DFT results

Within PBEsol, Ga5Al2As5Sb2 [R3m] (+4.5% uniaxial strain along [0001]) is found to have an energy relative to the unstrained cell of 16.89 meV/atom and a uniaxial stress, positive in tension of 4.944 GPa. orthorhombic Ge3SiC [Ima2] was studied in PET-OMAD-S (machine-learned potential), where its formation energy equals 0.51 eV/atom. Within BLYP, monoclinic La2YCu3O6 [C2/m] (remark: doubtful: it includes the strain energy of another functional's geometry) is found to have a formation energy of -2.52 eV/atom. Within PBEsol, trigonal InBPSb [P3m1] is found to have an elastic Debye temperature of 352.7 K. rhombohedral Zn5Hg2Se7 [R3m] was studied in r²SCAN, where its formation energy equals -0.65 eV/atom. La2Rh4CoAs3 [P-4m2] was studied in HSE06, where its density of states within about 0.2 eV of the Fermi level equals 0.340 states/eV per atom. Within r²SCAN, monoclinic Ca2Sc3Se6 [C2/m] is found to have an elastic Debye temperature of 338.9 K. monoclinic C4H12CuN2O4 [P21/c] (under 1 GPa pressure) was studied in PBEsol+U+SOC (remark: doubtful), where its hole mass (harmonic mean over directions) equals 4.364 m_e.